Simulation summary

Calculations on GaPd3Sc2 in No. 164 with r²SCAN yield an imaginary dielectric function ε_2 (interband only) at 0.5 eV of 91, an imaginary dielectric function ε_2 (interband only) at 0.75 eV of 52, an imaginary dielectric function ε_2 (interband only) at 1 eV of 33, an imaginary dielectric function ε_2 (interband only) at 1.25 eV of 18, an imaginary dielectric function ε_2 (interband only) at 1.5 eV of 9.9 and an imaginary dielectric function ε_2 (interband only) at 2 eV of 6.0.
Calculations on C7H8N2OS in P21/c with r2SCAN+rVV10 yield an electron effective mass in a direction tilted 10 degrees from the a axis of 4.7 m_0, an electron effective mass m_e* along the b direction of 12 m_0 and an effective electron mass at 10° to the ab-plane normal of 22 m_0.
With r²SCAN, we obtain for Cu2AgSiS4 in No. 121 a density of electronic states at ε_F of 0.74 per eV per atom.
With r2SCAN+rVV10, we obtain for Nb2WTe4Se2 in R3m a logarithmic volume derivative of the magnetic moment of 1.15 and a bulk modulus −V(∂P/∂V) of 33.0 GPa.
With r²SCAN, we obtain for Ni10HoSi2 in No. 129 a principal EFG component V_zz at the Si site of -3.10 ×10²¹ V/m² and an EFG asymmetry (Si) of 0.53.
With r2SCAN+rVV10, we obtain for C18H9BBrF2N3 in No. 2 a m_e* of 5.40 m_0.
With r²SCAN, we obtain for Na2BiIO6 in P21/c a m_e* of 0.61 m_0.
With r2SCAN+rVV10, we obtain for SnSmCsS3 in No. 11 an atomic volume of 32.2 Å³/atom.
Calculations on Mn2TlS4 in No. 10 with r²SCAN yield a N(E_F) including spin-orbit coupling of 0.40 per eV per atom.
With r²SCAN, we obtain for BiAgTi6 in No. 38 (remark: metallic, and in good metals electrons carry most of the heat) a Pugh's ratio B/G of 2.74, a speed of sound (longitudinal) of 4.78 km/s, a transverse acoustic velocity of 2.37 km/s, an average sound velocity of 2.66 km/s, a θ_D of 302 K and a minimum lattice thermal conductivity κ_min of 0.77 W/m-K.
Calculations on Sr2MnUO6 in P21/c with r2SCAN+U yield a magnetization of 0.41 T.
Calculations on SbB2O4F in No. 145 with r2SCAN + spin-orbit coupling yield a magnitude of the valence-band spin splitting of 0.00 meV, a linear-in-k valence-band spin-splitting parameter of 0.06 eV Å and a SOC-induced conduction-band spin splitting of 96 meV.
With r2SCAN+rVV10, we obtain for Ba2TeS in No. 194 an ab-plane effective electron mass of 0.49 m_0 and a m_e*[001] of 0.62 m_0.
Calculations on K3TiO4F3 in No. 63 with r2SCAN shifted to the HSE06 gap yield a n (E ∥ a, λ = 589 nm) of 1.69, an index of refraction along b at a wavelength of 589 nm of 1.62 and a real part of the refractive index for E ∥ c at 589 nm of 1.50.
Calculations on Bi2Y4SbAs in No. 10 with HSE06 yield a theoretical band gap of 0.00 eV.
Calculations on Sn2Rh2Ca in No. 129 with r²SCAN yield a density of electronic states at ε_F of 0.48 per eV per atom.
Calculations on B2 HgMn with r²SCAN yield a maximum spin moment within an atomic sphere of 4.25 Bohr magnetons. Experimentally, it has an ordered moment of 3.9 μB (for Mn, neutron diffraction).
Calculations on CdIn2Br4 in Pbam with r2SCAN+rVV10 yield an atomic volume of 31.9 Å³/atom.
Calculations on La3Ir2Pd2Ge4 in Immm with r²SCAN yield a formation enthalpy of -0.98 eV atom⁻¹.
Calculations on Li12Mn2O9 in P1 with r2SCAN+U shifted to the HSE06 gap yield a refractive index n (λ → ∞) of 1.74, a high-frequency dielectric constant ε_∞ of 3.04, a n(589 nm) of 1.80, a long-wavelength birefringence of 0.040, a birefringence value (Δn) at λ = 589 nm of 0.051 and a direct absorption edge (α = 1 μm⁻¹) of 2.64 eV.
With r2SCAN+U shifted to the HSE06 gap, we obtain for ULaCa2O6 in No. 7 a n(589 nm) at 18° from c of 1.97, an index of refraction along b at a wavelength of 589 nm of 2.00 and a refractive index at 589 nm for light polarized at 16° to a of 2.02.
Calculations on ZnBa2SbP in No. 11 with r2SCAN+rVV10 shifted to the HSE06 gap yield a refractive index at 589 nm for light polarized at 38° to a of 3.38, a n(589 nm) at 21° from c of 3.44 and an index of refraction along b at a wavelength of 589 nm of 4.25.
With r²SCAN, we obtain for La2RhAu3Zn4 in P-4m2 a hyperbolic bandwidth of 0.00 eV and an average interband contribution to Im(ε) in the 800–2500 nm range of 48.
Calculations on CrV6Ge in No. 200 with r²SCAN yield a magnetization of 0.012 T and a spin polarization at the Fermi level of 21 %.
Calculations on SrCsBrCl2 in No. 123 with HSE06 yield a theoretical min. direct gap of 6.15 eV, a theoretical E_g (with SOC) of 5.87 eV and a theoretical min. direct gap (incl. SOC) of 6.03 eV.
With r²SCAN, we obtain for RhNiLa2Ge4 in No. 38 a density of electronic states at ε_F of 0.46 per eV per atom.
Calculations on Al2Pd6Ti in No. 12 with r²SCAN yield an imaginary dielectric function ε_2 (interband only) at 3 eV of 13 and an imaginary dielectric function ε_2 (interband only) at 5 eV of 6.5.
Calculations on LiAgPdCl6 in P42nm with r²SCAN yield a principal EFG component V_zz at the Li site of -0.029 ×10²¹ V/m², an EFG asymmetry (Li) of 0.89, a size of the Li NMR quadrupolar coupling C_Q of 0.028 MHz, a highest nuclear quadrupole resonance frequency of lithium of 0.016 MHz, a principal EFG component V_zz at the Ag site of -2.94 ×10²¹ V/m² and an EFG asymmetry (Ag) of 0.11.
Calculations on TlCs in No. 70 with r²SCAN yield an energy above hull (E_hull) of 0.0 meV/atom, an energy of cohesion of 1.59 eV atom⁻¹, a mass density of 5.75 g/cc and a formation enthalpy with spin-orbit coupling of -0.245 eV atom⁻¹.
With r²SCAN, we obtain for PdSrBN in No. 129 a 4d-projected local density of states at the Fermi level per eV per strontium atom of 0.063, a 4d-projected local density of states at the Fermi level per eV per palladium atom of 0.038, a 2p-projected local density of states at the Fermi level per eV per boron atom of 0.031 and a 2p-projected local density of states at the Fermi level per eV per nitrogen atom of 0.014.
With r²SCAN, we obtain for Mg23Ba6 in No. 225 a magnetic moment at the Ba site of 0.03 Bohr magnetons.
With r²SCAN, we obtain for TiPd in P4/mmm a mean net atomic charge of Ti from Bader analysis of 1.26 e and a mean net atomic charge of Pd from Bader analysis of -1.26 e.